When Sc₂ZrAs₂Se₂ [Pmmm] (biaxial ε∥ = +4.5%, (010) plane) is calculated with PET-OMat-S (machine-learned potential), the energy difference ΔE with respect to the unstrained lattice is 51.95 meV atom⁻¹ and the average in-plane stress (tensile positive) is 7.225 GPa.
When Cu3Se2Te [P3m1] (+1% biaxial strain in the (0001) plane) is calculated with PET-OMAD-S (machine-learned potential), the energy difference ΔE with respect to the unstrained lattice is 1.530 meV atom⁻¹ and the average in-plane stress (tensile positive) is 1.213 GPa.
When GeScSb₃S₇ [P3m1] (-1% [0001] uniaxial strain) is calculated with rVV10, the energy difference ΔE with respect to the unstrained lattice is 0.365 meV atom⁻¹ and the applied uniaxial stress (σ > 0 for tension) is -0.466 GPa.
We ran MACE-MPA-0 (machine-learned potential) on Ba₂ZnAsBi [Ima2] (+2.4% uniaxial deformation along [100], cell otherwise fixed) and found that its energy difference ΔE with respect to the unstrained lattice is 3.529 meV atom⁻¹ and its applied uniaxial stress (σ > 0 for tension) is 1.308 GPa.
When beta-BiF₃ (biaxial ε∥ = -4.5%, (001) plane) is calculated with PET-OMAD-S (machine-learned potential), the energy difference ΔE with respect to the unstrained lattice is 21.46 meV atom⁻¹ and the average in-plane stress (tensile positive) is -5.287 GPa.
We ran DFT-PBE on Ge₂BiSbTeSe₄ [Cm] (biaxial ε∥ = -1.2%, (100) plane) (remark: doubtful) and found that its energy difference ΔE with respect to the unstrained lattice is 2.130 meV atom⁻¹.
We ran DFT-PBEsol on 4H-SiC [P63mc] (+4.5% biaxial strain in the (0001) plane, other dimensions held) and found that its energy difference ΔE with respect to the unstrained lattice is 71.55 meV atom⁻¹ and its average in-plane stress (tensile positive) is 22.36 GPa.
When HfZr₄Ti₃Si₈ [Pm] ((001) biaxial strain, ε∥ = +1.5%, ε⊥ = 0) is calculated with PET-MAD-S 1.6 (machine-learned potential), the energy difference ΔE with respect to the unstrained lattice is 7.242 meV atom⁻¹ and the average in-plane stress (tensile positive) is 4.546 GPa.